r2SCAN-D4//ωB97X-D3(BJ) run on ionizing electron–CH2(SiCl3)2 collision producing SiCl3CH2 + SiCl3⁺ + 2e in the gas phase, parent molecule: bis(trichlorosilyl)methane (remark: not checked against measurements) finished: thermochemical threshold at 0 K = 11.57 eV
B2GP-PLYP-D3(BJ)//ωB97X-D3(BJ) run on the gas-phase ion-pair formation e⁻ + HfOF2 → HfF2⁺ + O⁻ + e⁻ (remark: not checked against measurements) finished: thermochemical threshold at 0 K = 13.22 eV
ωB97M-V//ωB97X-D3(BJ) run on the gas-phase ion-pair formation e⁻ + TeMeBr → TeMe⁺ + Br⁻ + e⁻ (remark: not checked against measurements) finished: thermochemical threshold at 0 K = 7.19 eV
r2SCAN-D4//ωB97X-D3(BJ) run on gas-phase dissociative ionization e⁻ + SnMe3(NHtBu) → SnMe3 + NHtBu⁺ (rearranged) + 2 e⁻ (remark: not checked against measurements) finished: thermochemical threshold at 0 K = 7.82 eV